DFT-r2SCAN run on tetragonal CdBe2O3 (space group P42/mnm) finished: energy of formation = -2.3 eV/atom
r²SCAN+rVV10 run on triclinic BiPa2S6 (space group P-1) finished: energy of formation = -1.5 eV/atom
DFT-r2SCAN run on monoclinic SrCaAgF5 (space group P21/c) finished: energy of formation = -3.4 eV/atom
r²SCAN+rVV10 run on monoclinic Ru2SiO7 (space group P21) finished: energy of formation = -1.6 eV/atom
r²SCAN+rVV10 run on Zr3Se5 (space group P-1), no spin finished: energy of formation = -1.6 eV/atom
r²SCAN+rVV10 run on NiTeSe5 (space group P1) finished: energy of formation = -0.1 eV/atom
DFT-r2SCAN run on tetragonal NaPdZn (space group I4/mmm) finished: energy of formation = -0.2 eV/atom
DFT-r2SCAN run on orthorhombic SrCaS2 (space group Pmmn) finished: energy of formation = -2.4 eV/atom